| Crystal | Symmetry | Functional | ρ [g/cm3] | ΔE vs. competing phases [meV/atom] | Crystal binding energy relative to isolated atoms [eV atom⁻¹] |
|---|---|---|---|---|---|
| LiGeSi3As4 | Cm, No. 8 | r2SCAN+rVV10 | 3.52 | 28 | 3.79 |